1. rock-salt LaTe: AM05 electronic density of states near the Fermi level (within about 0.2 eV) 0.748 states/eV per atom, Fermi velocity averaged over the Fermi surface 5.952 10⁵ m/s
2. CdGeO$_{2}$ (P4/nmm): DFT (LDA) theoretical E$_{g}$ 1.13 eV
3. SnSi$_{4}$CGe$_{4}$ (R3m): DFT-PBEsol length of lattice vector a 3.834 angstrom, c-axis lattice parameter 47.78 angstrom, D$_{calc}$ 4.371 g/cc, average nearest-neighbour interatomic distance 2.319 angstrom, shortest bond length from Si to its first coordination sphere 2.262 angstrom, maximum first-shell bond length around silicon 2.397 angstrom
4. ilmenite NaSbO$_{3}$, biaxially strained by -1.2% in the (0001) plane: PET-OMAD-S (machine-learned potential) frequency of the lowest Γ-point optical mode (negative values denote imaginary frequencies) 145.5 cm-1